Crystal, System, Functional, Remark, Result
gas-phase reaction AlHEt2 → AlHEt + Et, -, a collision-limit estimate on CCSD(T)//PBE0-D3(BJ), not checked against measurements, log10 of an upper bound on the high-pressure rate constant in s⁻¹ (200 °C) -15.6; log10 of an upper bound on the high-pressure rate constant in s⁻¹ (300 °C) -9.4; log10 of an upper bound on the high-pressure rate constant in s⁻¹ (400 °C) -5.1
Mn at the [001] Σ13 (510) symmetric tilt grain boundary in fcc Cu, one solute atom per 0.98 nm², PBEsol, only its sign in r2SCAN was checked against measurements, Rice-Wang change in the work of separation per solute atom (negative if embrittling) (solute at its most stable site on either fracture surface) 0.50 eV
first transition state (TS1) for breaking the Si-N bond of the Si3N4 model cluster Si(NH2)F2-NHSiH3 with HF in water, "3 further explicit waters, etchant at 1 mol/L, associative path; at this point: Si-F forms and 4 H transfers", B3LYP-D4/C-PCM, -, Si-N distance (bond to the leaving group) 1.698 Å; magnitude of the imaginary frequency 169 cm-1; Si-F distance (forming bond) 2.369 Å; angle between the forming bond and the bond to the leaving group 80 degrees
(100) surface of Si0.5Ge0.5 in the 2×1 reconstruction with one H at each end of every dimer, "etch step (*Si)2Ge(OH)2 + H2O(g) + H2O(g) → (*Si)Ge(OH)3 + *SiH + H2O(g) (H2O breaking the Ge-Si back bond, with a second H2O as the proton's relay; once the site has reacted with 1 H2O), at the Ge that starts bonded to O at 1.79, O at 1.81, Si at 2.40 and Si at 2.41 Å, whose 2.40 Å bond breaks, 1.22 nm² cell", HSE06-D3(BJ)//r2SCAN+rVV10, "its k-points omit Γ, so the gap may be too wide; one random arrangement of the alloy", "theoretical gap of the thin slab with its surface states (before the step) 2.08 eV; highest occupied level of the slab (before the step, relative to vacuum) -5.33 eV; lowest unoccupied level of the slab (before the step, relative to vacuum) -3.25 eV; theoretical gap of the thin slab with its surface states (at the transition state) 1.95 eV; theoretical gap of the thin slab with its surface states (after the step, with any gaseous product gone) 2.18 eV; highest occupied level of the slab (after the step, with any gaseous product gone, relative to vacuum) -5.21 eV"
ligand-elimination step Ru(CH2CHCH2)* + H* → Ru* + CH3CHCH2* on Ru(0001), -, rev-vdW-DF2, this method puts whole depositions too far uphill, reaction energy (each species adsorbed separately) 0.31 eV
Pt(111) with adsorbed C2H4 and no other surface species or termination layer, "coverage 0.94 per nm², intact", r2SCAN+rVV10, -, shortest bond from adsorbate C to surface Pt 2.09 Å; largest change in C-C bond length on adsorption 0.161 Å; largest change in C-H bond length on adsorption 0.007 Å
gaseous NH2OH⁻, "doublet, in loosely held pieces, anion of: hydroxylamine", ωB97X-D3(BJ), the ion is at best metastable, zero-point energy 0.830 eV; lowest harmonic wavenumber 200 cm-1; highest harmonic wavenumber 3836 cm-1
the reaction CCCCC* → CCC* + C2* on Ru/Si-terminated CsCl-type RuSi(110), -, optB88-vdW//rev-vdW-DF2, the same calculation in rev-vdW-DF2 missed its lab check; the surface itself rearranges, activation barrier from the adsorbed reactant 1.38 eV
hydrogenated a-Si containing 10 atomic percent hydrogen (represented by H12Si108), "reaction Si-H + H2O → Si-OH + H2 of one molecule with one Si-H bond, at one 1.5 Å bond picked for a low transition state, with the attacked Si bonded to H at 1.50, Si at 2.30, Si at 2.32 and Si at 2.32 Å, and the leaving H to 1 Si", PBE0-D3(BJ) on r2SCAN+rVV10 geometries, a learned potential made the glass, "theoretical gap of the cell at Γ (before the molecule comes) 2.33 eV; theoretical gap of the cell at Γ (with the molecule beside it, before it reacts) 2.32 eV; theoretical gap of the cell at Γ (at the transition state) 2.27 eV; theoretical gap of the cell at Γ (in the product) 2.35 eV"
single Cu atom adsorbed on the Co(0001) surface at a biaxial tensile strain of 1.5%, -, RPBE, -, distance to the nearest Co atom (at its lowest site) 2.44 Å; height above the clean surface's outermost atom (at its lowest site) 1.93 Å; Bader charge (at its lowest site) -0.02 e; magnitude of its Hirshfeld spin moment (at its lowest site) 0.09 μB; energy in the hcp hollow less that in the fcc hollow -0.023 eV
a polycrystalline MnP-type NiSi interconnect line with no liner, "trench twice as deep as wide, 295 K, diffuse walls, grains as long as the conductor is wide", r2SCAN + a Boltzmann-Landauer line model, not checked against measurements; some of the line model's inputs missed their lab checks; the grain boundaries' resistance may not be converged; the grain boundaries' resistance may depend on the cell, resistance per length (8 nm wide trench) 3720 Ω/μm; resistance per length (10 nm wide trench) 1990 Ω/μm; resistance per length (15 nm wide trench) 655 Ω/μm; resistance per length (20 nm wide trench) 304 Ω/μm; resistance per length (50 nm wide trench) 30.2 Ω/μm
O3 adsorbed on low-cristobalite SiO2(101) with a surface F density of 4.9 nm⁻², "coverage 0.61 per nm², intact", r2SCAN+rVV10, -, deformation energy of the surface 0.01 eV; deformation energy of the adsorbate 0.00 eV; interaction energy of the deformed adsorbate and surface -0.30 eV; nonlocal dispersion term of the adsorption energy -0.14 eV; zero-point energy change on adsorption 0.03 eV; highest harmonic wavenumber of the adsorbate 1242 cm-1